Simulation summary

When wurtzite-structure GaN containing 16.7 at.% beryllium and 16.7 at.% germanium relative to total cations (fully relaxed, one Ga32Be8Ge8N48 SQS, lowest unconstrained polarization switching pathway found for 48 f.u.) is calculated with GGA-PBEsol (remark: not checked against measurements), the switching barrier is 97.8 meV per formula unit.